| compound | space group | method | result |
|---|---|---|---|
| CdTi₂O₅ | Cmcm | HSE06 | calculated band gap 4.85 eV |
| InAl3AsSb3 | Cm | HSE06 | min. optical phonon freq. at Γ (imag. as negative) 43.78 1/cm |